DFT results

When Ca3YTe4 (P4/mmm, no. 123) is calculated with r²SCAN, the bulk elastic modulus is 46 GPa.
When Ta5Nb4Ni28 (P2_1/m, no. 11) is calculated with r²SCAN, the bulk elastic modulus is 237 GPa.
When Tb5Fe12Sb7 (P4/mmm, no. 123) is calculated with r²SCAN, the bulk elastic modulus is 77 GPa.
When LuHfN2 (I4_1/amd, no. 141) is calculated with GGA-PBEsol, the bulk elastic modulus is 238 GPa.
We ran r²SCAN on MoPd3Pt3 (P6_3/m, no. 176) and found that its bulk elastic modulus is 240 GPa.
We ran r²SCAN on LiAl2AsS2 (I-4m2, no. 119) and found that its bulk elastic modulus is 56 GPa.
When Ir3Si4 (Pnma, no. 62) is calculated with r²SCAN, the bulk elastic modulus is 217 GPa.
When Al32O47 (P2, no. 3) is calculated with r²SCAN, the bulk elastic modulus is 250 GPa.
When YNb3O6 (P-62m, no. 189) is calculated with r²SCAN, the bulk elastic modulus is 173 GPa.
When NaCaCu2H6 (P4/mmm) is calculated with r²SCAN, the bulk elastic modulus is 78 GPa.
When Cd2SnTe3 (R3m, no. 160) is calculated with r²SCAN, the bulk elastic modulus is 37 GPa.
We ran r²SCAN+rVV10 on ZnAl2GeSb4 (I-42m, no. 121) and found that its bulk elastic modulus is 56 GPa.
We ran r²SCAN on Na2PdH2 (I4/mmm) and found that its bulk elastic modulus is 30 GPa.
When Ca3YO4 (R-3m, no. 166) is calculated with r²SCAN, the bulk elastic modulus is 128 GPa.
We ran r²SCAN+rVV10 on LuHfPO2 (P3m1, no. 156) and found that its bulk elastic modulus is 166 GPa.
We ran r²SCAN+rVV10 on K2LiSbSe2S2 (Fmm2) and found that its bulk elastic modulus is 23 GPa.